DFT results

Formula; Symmetry; Method; Energy of formation [eV/atom]
In(TeO3)F; Pnma; r2SCAN+rVV10; -1.7
Na₂BiAsS₄; P1; r2SCAN+rVV10; -0.8
LiAgAl₂Te₄; I4̄; r2SCAN; -0.6
Ge₂S₃; P6₃/mmc; vdW-DF-cx; -0.3